DFT results

MoNb₂TaW₂, (100) film, thickness ≈ 10 Å, indices referred to the ordered cell, Co substituted for the outermost Mo by EV93 => calculated band gap 0.00 eV
Cu₅Ta (110) (P4/mmm, #123), slab thickness = 3.8 Å by r²SCAN+D3(BJ)-ATM+SOC => calculated band gap 0.00 eV
AuHfN, (010) film, thickness ≈ 10 Å, indices referred to the ordered cell, Cu substituted for the outermost Au by HISS => calculated band gap 0.00 eV
CrFe₄Rh (F4̄3m, #216) by hybrid DFT (HSE06) => calculated band gap 0.00 eV
Ca₃Mo₂O₁₀Pb (Pmm2, #25) by r²SCAN+rVV10 => calculated band gap 2.67 eV
Mn2CoO6 (C2/m), sheet, 2 layers by HSE06+D3(BJ) (remark: not the ground state) => calculated band gap 2.69 eV
In5PAs3Sb (Imm2) by hybrid DFT (HSE06) => calculated band gap 0.31 eV
CuIrRu (101) (P4/nmm, #129), slab thickness = 10.4 Å by HISS => calculated band gap 0.00 eV
chromium sulfide chloride (P3m1, #156), sheet, 2 ML by evGW0@r²SCAN => calculated band gap 3.30 eV
Ag₂Se₂SnTe (010) (Cmc2₁, #36), slab thickness = 11.3 Å by DFT (r2SCAN) => calculated band gap 0.89 eV
BaBiO₆ScSr (R3, #146) by SOGGA => calculated band gap 2.06 eV
ordered Cd₀.₈Zn₀.₂Se₀.₂Te₀.₈ (112̄0) (R3m, #160), slab thickness = 6.7 Å by hybrid DFT (HSE06) => calculated band gap 2.28 eV
Co₅Fe, (010) film, ≈10 Å thick, Co → Ni substitution at the outermost Co sites by hybrid DFT (HSE06) => calculated band gap 0.00 eV
AlCuPd₂ (Pmmm, #47) by DFT (r2SCAN) => calculated band gap 0.00 eV
AgAuHfZr (P4mm, #99) by hybrid DFT (HSE06) => calculated band gap 0.00 eV
In₂MgP₂ (101̄0) (P6₃/mmc, #194), slab thickness = 13.6 Å by DFT (r2SCAN) => calculated band gap 0.00 eV
Ru₅Sc₄Zr (110) (P4/mmm, #123), slab thickness = 4.5 Å by DFT (LDA) => calculated band gap 0.00 eV
Al₂CaZn₂, (100) film, ≈8 Å thick, Al → Ge substitution at the outermost Al sites by SOGGA => calculated band gap 0.00 eV
CaYRhGa (Amm2), (010) surface, 8.1 Å film by HSE12s => calculated band gap 0.00 eV
As₅B₄Ga (100) (Imm2, #44), slab thickness = 3.5 Å by HISS => calculated band gap 2.41 eV
Mo₃N₂ (101̄1) (R3̄c, #167), slab thickness = 8.3 Å by DFT-PBEsol => calculated band gap 0.00 eV
ordered Na₀.₅Li₀.₅O (P6₃/mmc, #194) by HISS => calculated band gap 4.89 eV
In8NAs7 (R3) by DFT-PBEsol => calculated band gap 0.00 eV
AlCaGaIr (001) (C2/m, #12), slab thickness = 7.1 Å by DFT (r2SCAN) => calculated band gap 0.00 eV
CrTa₄, (100) film, approx. thickness: 7 Å, orientation: {210} (parent cubic basis), substitution: Hf for outermost Ta by hybrid DFT (HSE06) => calculated band gap 0.00 eV
Pd₂Ta (010) (Immm, #71), slab thickness = 3.8 Å by hybrid DFT (HSE06) => calculated band gap 0.00 eV
Al₃PdSr, (100) film, ≈13 Å thick, Al → Mg substitution at the outermost Al sites by DFT-PBEsol => calculated band gap 0.00 eV
PuOF (P4/nmm), (100) surface, 3.9 Å film by DFT-PBEsol (remark: doubtful) => calculated band gap 0.00 eV
Cu₂NiRh (I4̄m2, #119) by PBEsol+DMFT => calculated band gap 0.00 eV
AuIr₂Mg₃Y₃ (101̄0) (P6̄2m, #189), slab thickness = 12.7 Å by DFT (r2SCAN) => calculated band gap 0.00 eV
Al₂Ni, (100) film, ~8 Å thick ({100} of the parent tetragonal lattice) by r²SCAN+rVV10 => calculated band gap 0.00 eV
F₆MoZn (112̄0) (R3̄, #148), slab thickness = 10.4 Å by DFT-PBEsol => calculated band gap 0.00 eV